DFT results

compound	case	theory	remark	result
Si<sub>2</sub>N<sub>2</sub>O	primary knock-on silicon atom, sinoite structure, c < b < a, PKA with 3 N and 1 O nearest neighbours, 200 atoms at 0 K, launch direction [0.4 -1 0.14] lying 32° from the nearest bond, closest pass 0.5 Å to the Si atom 3.0 Å ahead	r²SCAN molecular dynamics	this method missed its lab check in oxides; from the kinematics of one head-on collision with a free atom	minimum incident Xe ion energy to transfer the threshold displacement energy (any surviving defect) 92.7 eV; minimum electron kinetic energy to reach the recoil threshold for any residual lattice damage 471 keV
SiI<sub>2</sub>CH<sub>3</sub>* → SiICH<sub>3</sub>* + I* on Si-terminated HfSi(210) (b < c < a)	-	r²SCAN+rVV10//rev-vdW-DF2	not checked against measurements	reaction energy at infinite separation of the adsorbed species -0.18 eV